DFT results

DD-PBE0 on HSE06 geometries gives the Al_Hf-Ta_Hf complex in monoclinic hafnium(IV) oxide [P2₁/c, No. 14] (charge +1, spin 1/2, about C1 symmetry, nucleus: O with 3 Hf at 2.03 to 2.16 Å, 2.76 Å from the atom with the most spin) (remark: a lower, rearranged state exists) a ¹⁷O isotropic hyperfine coupling constant of -8.21 MHz, an anisotropic part b of the ¹⁷O hyperfine interaction (A∥ = a_iso + 2b) of -7.42 MHz, a ¹⁷O quadrupolar coupling constant C_Q of 1.27 MHz and a spin-up minus spin-down electron count in the atom's Voronoi cell of 0.041 electrons.